Computed values

[r²SCAN+rVV10] Zn2KCs3Cl8 (P-3m1): field gradient Vzz (K) = -1.30 ×10²¹ V/m², field gradient's asymmetry (K) = 0.00, quadrupole coupling size (K) = 1.90 MHz, highest NQR line (K) = 0.949 MHz, field gradient Vzz (Zn) = -3.61 ×10²¹ V/m², field gradient's asymmetry (Zn) = 0.00
[r²SCAN] Ca7GeN6 (Pbcn): field gradient Vzz (Ge) = 1.06 ×10²¹ V/m², field gradient's asymmetry (Ge) = 0.89, quadrupole coupling size (Ge) = 5.03 MHz, highest NQR line (Ge) = 0.782 MHz